## freestanding ZnO thin film with (11-20) orientation and 10 cation layers derived from the wurtzite structure (P63mc), with 1 × (3 O → 2 N) substitution on each surface per 29 Å² cell
r2SCAN+rVV10 results
remark: not checked against measurements
change from the bulk in the spacing between cation layers 1 and 2 (counted from the surface, mean of both faces): -5.2 %
change from the bulk in the spacing between cation layers 2 and 3 (counted from the surface, mean of both faces): -10.9 %
change from the bulk in the spacing between cation layers 3 and 4 (counted from the surface, mean of both faces): 3.8 %
change from the bulk in the spacing between cation layers 4 and 5 (counted from the surface, mean of both faces): -1.9 %
change from the bulk in the spacing between cation layers 5 and 6 (counted from the surface, mean of both faces): 1.2 %